Calculated properties

crystal & symmetry & functional & modulus of rigidity [GPa] & Young's modulus of elasticity [GPa] \\
\hline
CuIn3P2Te2 & P-4m2, no. 115 & r2SCAN+rVV10 & 27 & 70 \\
Th-Ni-Al compound ThNiAl & P-62m, no. 189 & r2SCAN & 50 & 130 \\